We ran r²SCAN on the amorphous Al₂O₃–crystalline HfAlN₂ interface, with 7 O/nm² at the interface (remark: a learned potential made the glass; this method failed its lab check) and found that its gate electrode EWF is 5.581 eV.

When the amorphous ZrO₂–crystalline Mo interface, with 7 O/nm² at the interface is calculated with r²SCAN (remark: a learned potential made the glass; this method failed its lab check), the gate electrode EWF is 4.355 eV.